Calculated properties

| Crystal | Space group | Case | Functional | Remark | Effective mass of electrons [m₀] |
|---|---|---|---|---|---|
| AuRhS2 | P63/mmc | - | r2SCAN | - | 0.37 |
| InSc4N5 | I4/m | +1.5% biaxial strain in the (001) plane | PBEsol | doubtful | 0.60 |
| monoclinic cadmium metasilicate | - | under uniaxial strain of +2% in the [010] direction | HSE06 | - | 0.39 |
| CaZrO3 | R-3c | - | LAK | - | 0.74 |
| stannous oxalate | C2/c | -0.5% biaxial strain parallel to (001) | rev-vdW-DF2 | - | 4.09 |
| CdIn4P4S | R3m | ε_biax = +2% in the (0001) plane, all other strains zero | PBEsol+D3 | - | 0.04 |
| CaZnPH | P63mc | - | MS-B86bl | - | 0.40 |
| MnGeF6 | P-1 | - | PBEsol+U | - | 0.62 |
| Mg2SnZnO4 | P2/m | - | HSE06 | - | 0.44 |
| CdZn4Se3Te2 | Cm | - | HISS | - | 0.13 |
| LiTiCoSn | F-43m | - | HSE06 | - | 3.41 |
| Ag2InBiI6 | R3 | - | r2SCAN | doubtful | 0.44 |
| ZrTiGe2O8 | I-4 | -1.2% biaxial strain parallel to (001) | r2SCAN | doubtful | 7.41 |
| Y2C3N6 | C2/m | -1.2% biaxial strain parallel to (001) | SCAN | - | 0.80 |
| GaAlPAs | P3m1 | +3% biaxial strain parallel to (0001) | BEEF-vdW | - | 0.07 |
| CaGe2O5 | P-1 | - | HSE06 | - | 0.35 |